Within transition-state theory on optB88-vdW//r2SCAN+rVV10 (no better than guessing on published processes), the initial uptake of dicarbonyl(cyclopentadienyl)cobalt with no inhibitor on bare Ru(0001) vs. methylated a-SiO₂ as a SiOCH model (2.8 nm⁻² Si-CH₃, 1.4 nm⁻² OH) (precursor supplied at 10 Pa) (remark: r2SCAN+rVV10 missed its lab check on sticking probabilities; first steps on ideal surfaces, not a film's selectivity; one patch of a glass that a learned potential made; the slab may have a lower form; this approach missed its lab check on selectivity; uptake on Ru(0001) may be too high) is found to have a log10 of the Ru(0001)/SiOCH uptake rate ratio at 150 °C of 15.0, a log10 of the Ru(0001)/SiOCH uptake rate ratio at 250 °C of 12.6 and a log10 of the Ru(0001)/SiOCH uptake rate ratio at 350 °C of 11.3.